Computed values

Crystal & System & Method & Remark & (+2/+1) charge transition level above the VBM of amorphous Si3N4 [eV] \\
\hline
an N vacancy near the interface of SiO2 on Si3N4 (model 2) & 2.2 Å into the amorphous Si3N4 from interface 2, at a site bonded to 3 Si & r2SCAN meta-GGA & one site in one model; one charge is only metastable; the glass itself may hold the carrier; not converged with the cell's size; the same calculation in HSE06 missed its lab check & -0.17 \\